First-principles data

[rev-vdW-DF2] chlorine-covered 2×1 silicon (001) surface, band of the Ge-Cl stretch of Cl bonded to Ge (one mode per cell) at the reacting site before the step H(g) + Cl* → HCl(g) (at a surface Ge atom next to Ge), cell covering 2.4 square nanometres: wave number (harmonic) = 386 cm^-1
[GGA-PBEsol] a-SiO2 (4.1 OH/nm²), band of the Si-H stretch of SiH3 bonded to O (the higher in wavenumber of 2 such; one mode per cell) at the reacting site before the step O-H* + O-SiH3* → (O)2SiH2* + H2 (earlier: SiH3(NiPr2) binds at O-H and loses NiPr2 as HNiPr2), cell covering 1.5 square nanometres (remark: such values missed their lab check in r2SCAN+rVV10; one small patch, and a learned potential made the glass): wave number (harmonic) = 2174 cm^-1
[GGA-PBEsol] HfO2(001) (monoclinic, hydroxylated, 7.6 bridging OH/nm²), band of the bend of OH bonded to two Hf (the highest in wavenumber of 3 such; one mode per cell) at the reacting site after the step O-H* + SiMe3(NMe2) → O-SiMe3* + HNMe2, cell covering 1.1 square nanometres (remark: such values missed their lab check in r2SCAN+rVV10; the product may have lower forms): wave number (harmonic) = 1194 cm^-1
[RPBE at r2SCAN's lattice] 4H-SiC, scandium replacing silicon next to a hydrogen interstitial defect, 4H polytype, charge 0, Cs symmetry, local vibrational mode: the 3rd highest of 4, a bend or wag of H across its bond to C (remark: may lie within the host's longitudinal optical band): wave number within the harmonic approximation = 957 cm^-1